{"formula": "amorphous Ga-Zn oxide (Ga:Zn = 1:5)", "case": "O vacancy holding one H (charge 0; as H on metal; the missing O was bonded to 4 Zn; nearest metals Zn at 1.9 Å, Zn at 2.0 Å, Zn at 2.1 Å, Zn at 2.4 Å and Zn at 3.6 Å)", "xc": "DFT-HSE06", "remark": "not checked against measurements; a learned potential made the glass", "energy of charge state q minus the mean energy of states q−1 and q+1 (q is never stable when positive) [eV]": 1.06}
{"formula": "amorphous ternary oxide containing indium and zinc in a mole ratio of 1 to 5", "case": "O vacancy with one H 2.0 Å away (charge 0; as H on metal; the missing O was bonded to 4 Zn; the metals nearest to the vacant site are Zn at 1.9 Å, Zn at 1.9 Å, Zn at 2.3 Å, Zn at 2.4 Å and Zn at 3.4 Å)", "xc": "DFT-HSE06", "remark": "not checked against measurements; a learned potential made the glass; it may ionize in a larger cell", "energy of charge state q minus the mean energy of states q−1 and q+1 (q is never stable when positive) [eV]": 0.79}
{"formula": "InGaZnO4 with an amorphous structure", "case": "O vacancy holding one H (charge 0; as H on metal; the missing O was bonded to 2 Ga and 2 Zn; nearest metals Zn at 1.7 Å, Zn at 2.0 Å, Ga at 2.2 Å, Ga at 2.4 Å and Zn at 3.4 Å)", "xc": "DFT-HSE06", "remark": "not checked against measurements; a learned potential made the glass", "energy of charge state q minus the mean energy of states q−1 and q+1 (q is never stable when positive) [eV]": 1.56}